Computed values

N at the coincidence interface of Rh(111) with N-terminated WC-type TaN(0001), Γ = 1/1.00 atoms/nm², 16:13 interface supercell, twisted by 13.9°, TaN lattice strained 1.5% and 1.5% | GGA-PBEsol (remark: not checked against measurements; an idealized interface, with no sites tried inside the TaN) | energy change on moving the solute from an interstitial site in bulk Rh to the most stable segregation site: -0.46 eV